In2Si2O7(110) [C2/m]/CaO2(001) [I4/mmm] junction
functional: r2SCAN+rVV10 with HSE06 band edges
valence offset (film less substrate): -1.45 eV
conduction offset (film less substrate): -1.78 eV

Y3Ge5/H-terminated diamond(111) Schottky junction
functional: r2SCAN with HSE06 band edges
remark: this method failed its lab check
electron barrier: 4.18 eV
hole barrier: 1.11 eV

BaTiO3/PbSnO3 heterojunction, (001) orientation, at the in-plane lattice constant of La0.5Bi0.5Sc0.5In0.5O3
functional: a dielectric-dependent hybrid with spin–orbit coupling
hole barrier from the first layer into the second: -0.281 eV
calculated first layer's gap: 3.058 eV
calculated second layer's gap: 3.000 eV

W3Ni on top of a-ZrO2
functional: r2SCAN
remark: a learned potential made the glass; this method failed a lab check: effective work function on HfO₂
effective work function: 4.113 eV

PtSeS/HfSSe heterobilayer
functional: r2SCAN+rVV10 with HSE06 band edges
remark: this method failed a lab check: barrier for holes
hole barrier from the lower sheet into the upper: 0.493 eV

V2AlC/AlGaN2(000-1) Schottky junction
functional: r2SCAN with HSE06 band edges
remark: this method failed its lab check
electron barrier: 1.31 eV
hole barrier: 2.87 eV

AlP/In0.0625Ga0.9375P heterojunction, (001) orientation, at the in-plane lattice constant of GaP
functional: HSE06 with spin–orbit coupling
electron barrier from the first layer into the second: 0.586 eV
hole barrier from the first layer into the second: -0.630 eV
calculated first layer's gap: 2.204 eV
calculated second layer's gap: 2.161 eV

P-4m2 CdZnTe2(001) [zincblende (100)] on I4/mcm Ba3TiS5(001)
functional: r2SCAN+rVV10 with HSE06 band edges
valence offset (film less substrate): -0.33 eV
conduction offset (film less substrate): -1.00 eV

PtZn/AlGaAs2(001) Schottky junction
functional: r2SCAN
interface energy: 0.57 J/m²

P4/mmm MnPt(001) on P6/mmm YSi2(10-10)
functional: r2SCAN+rVV10
work of separation: 4.78 J/m²
shortest distance across: 2.39 Å
contact potential: 0.59 eV

interface between Nb(110) and BeAl2O4(100) (olivine structure)
functional: r2SCAN+rVV10 with HSE06 band edges
electron barrier: 4.28 eV

Hg0.625Zn0.0625Cd0.3125S/ZnSe0.9375Te0.0625 heterojunction, (001) orientation, at the in-plane lattice constant of InP
functional: HSE06 with spin–orbit coupling
electron barrier from the first layer into the second: 1.273 eV
hole barrier from the first layer into the second: -0.295 eV
calculated first layer's gap: 0.953 eV
calculated second layer's gap: 1.931 eV